First-principles data

## SrCa3Hf4O12 [Pm], N on O's site, site 2c at 0.69 0.31 0.66, in the growth that favours it most
r2SCAN with HSE06 band edges results
remark: further charges may be stable
formation energy with the Fermi level at midgap: 1.35 eV

## RuNb3S6 [P6322, No. 182], (10-11)-oriented surface, Nb-terminated, with S, S, Nb, S and Ru beneath
r2SCAN results
E_vac − E_F: 4.07 eV

## RbSmO2 [R-3m, No. 166], oxygen monovacancy
r2SCAN with HSE06 band edges results
remark: further charges may be stable
emission linewidth at 300 K for hole capture by the +1 charge state: 0.51 eV

## Ba2In2O5 [Ima2], (110) surface, ending in half a plane of In over BaO, from the bulk band edges
HSE06 results
VBM depth below vacuum: 4.36 eV